| formula | space group | case | method | remark | result |
|---|---|---|---|---|---|
| Ga2BP3 | P3m1 | - | PET-OMat-S (machine-learned potential) | - | G_VRH 59.61 GPa; polycrystalline Young's modulus (Hill) 147.6 GPa; elastic stiffness coefficient c11 168.6 GPa; elastic stiffness coefficient c12 51.00 GPa; elastic stiffness coefficient c13 47.67 GPa; elastic stiffness coefficient c33 221.8 GPa |
| MnWO4 | Cmcm, no. 63 | neutral manganese vacancy defect, 36-atom supercell, elemental reference states | HSE | not the ground state; doubtful: it includes the strain energy of another functional's geometry | formation energy E_f 5.1 eV |
| PtSSe | P-3m1, no. 164 | two-dimensional (2D) nanosheet, 4 layers thick | LDA | - | EA 5.5 eV |
| ordered CdS0.75Se0.25(010) surface | C2/m, no. 12 | 5.8 Å thick film | HSE | - | work function φ 5.1 eV |